Gd2Cu6P5 in I4/mmm | r²SCAN (remark: the magnetic order is undecided) | net magnetization 1.08 μB/atom
RhIrO4 in I41md | r²SCAN (remark: the magnetic order is undecided) | net magnetization 0.05 μB/atom